Computed values

crystal  space group  system  theory  calculated band gap [eV]
Mn-Ga compound Mn2Ga5  #127  (100) facet, 13.0 Å slab  PBEsol+DMFT  0.00
W-Mo compound W5Mo  #123  (110) facet, 4.5 Å slab  GGA-PBEsol  0.00
thallium indium selenide (TlInSe)  #12  (100) facet, 5.4 Å slab  LDA  0.80
tungsten chromium boride (WCrB2)  #109  (100) facet, 6.0 Å slab  HSE06  0.00